Simulation summary

amorphous InGaZnO4 of low density (5.24 g/cm³), O atom (neighbours Ga at 1.87 Å (which has 4 O), Zn at 2.02 Å (3 O), In at 2.06 Å (4 O); 2.64 Å from the defect) at an O vacancy holding one H (charge +1; as H on metal; the missing O was bonded to 2 Ga and 1 Zn; nearest metals Ga at 1.7 Å, Zn at 1.8 Å, Ga at 2.8 Å, Zn at 3.4 Å and Ga at 3.7 Å) / HSE06 on r²SCAN geometries (remark: such values missed their lab check; a learned potential made the glass; the structure isn't a minimum in HSE06; includes a lasting rearrangement of the glass) / quadrupole coupling C_Q of ¹⁷O 6.90 MHz / field-gradient asymmetry η 0.43